Calculated properties

MgAgSn (I4/mmm, #139), neutral interstitial B atom, supercell size: 30 atoms by r²SCAN -> displacement d_max of the most displaced host atom 0.287 Å